rhombohedral AgReF6 (No. 148) was studied in r2SCAN meta-GGA, where its band-gap shift per unit pressure equals -70.2 meV/GPa, its computed ∂E_g/∂(ln V) equals 1.02 eV, its computed a_V (lowest direct gap) equals 0.51 eV, its fractional change in magnetic moment per fractional change in volume equals -0.03 and its bulk modulus B equals 14.6 GPa.
Within r2SCAN meta-GGA, orthorhombic Fe3Co (No. 74) is found to have a net spin moment of 2.45 μB/atom. Measurements on Fe3Co (phase not stated) find a saturation moment per atom of 2.5 μB (approximate peak value of Fe-Co alloys near this composition).
Ba3CrS5 (P63/mcm) was studied in r2SCAN meta-GGA, where its Ba 5d contribution to N(E_F) in states per eV per Ba atom equals 0.014, its Cr 3d contribution to N(E_F) in states per eV per Cr atom equals 0.007 and its S 3p contribution to N(E_F) in states per eV per S atom equals 0.10.
monoclinic LaMn4Ge6 (No. 8) was studied in r2SCAN meta-GGA, where its density of electronic states at ε_F equals 0.35 per eV per atom.
trigonal K3U2ZrO9 (No. 156) was studied in r2SCAN+U, where its VB1–VB2 splitting in the spin channel of the VBM equals 1.11 eV and its absolute energy difference between the majority- and minority-spin VBMs equals 1.07 eV.
monoclinic AlNbO4 (aluminum niobate) (No. 13) was studied in r2SCAN meta-GGA, where its bulk modulus B equals 219 GPa.
Within r2SCAN+rVV10, triclinic C10H6CuN6O8 (No. 2) is found to have a net spin moment of 0.00 μB/atom.
Within r2SCAN meta-GGA, rhombohedral CuNbN2 (No. 166) is found to have an electron band mass of 0.36 m0.
triclinic Rb2B10O14(OH)4·H2O (No. 2) was studied in r2SCAN meta-GGA, where its hull distance equals 0.0 meV per atom, its cohesive energy E_c equals 5.78 eV/atom and its density ρ equals 2.45 g cm⁻³.
Within r2SCAN meta-GGA, monoclinic CsSeO3F (No. 14) is found to have a Se–O nearest-neighbor distance of 1.61 Å, a Se–F nearest-neighbor distance of 1.77 Å and a Cs–O nearest-neighbor distance of 3.10 Å.
Within r2SCAN+U, rhombohedral NiScF6 (No. 148) is found to have an antiferromagnetic ordering temperature of 9.7 K, a T_MF of 12 K, a Weiss temperature θ_W of -10 K, a bandwidth of spin-wave excitations of 2.1 meV and a largest spin-wave velocity of 1.3 km/s.
tetragonal Sc3TiRu4 (No. 123) was studied in r2SCAN meta-GGA, where its ΔE_f equals -0.64 eV/atom.
Ba2Sr3CaTe6 (C2/m) was studied in r2SCAN+rVV10, where its B/G equals 1.64, its longitudinal speed of sound equals 3.64 km/s, its transverse elastic wave velocity v_t equals 2.11 km/s, its average acoustic velocity equals 2.34 km/s, its T_D equals 207 K and its κ_ph,min equals 0.39 W/(m·K).
Within r2SCAN+rVV10, Rb3La3PaS8 (R-3m) is found to have a Pa spin moment magnitude (with SOC) of 0.82 μB and a total spin magnetization with SOC of 0.93 μB per formula unit.
Within r2SCAN meta-GGA, Sr2Fe2OSe2F2 (I4/mmm) is found to have a n(Fe 3d) per atom summed over filled states of 6.3, an occupied Fe 3d band centre relative to the VBM of -3.09 eV, a n(O 2p) per atom summed over filled states of 5.2, an occupied O 2p band centre relative to the VBM of -5.26 eV, a n(Se 4p) per atom summed over filled states of 5.2 and an occupied Se 4p band centre relative to the VBM of -3.05 eV.
Within r2SCAN meta-GGA, tetragonal Ni2Pt2SnSi (No. 99) is found to have an average QTAIM charge of Ni of -0.18 e, an average QTAIM charge of Pt of -0.71 e, an average QTAIM charge of Sn of 0.71 e and an average QTAIM charge of Si of 1.06 e.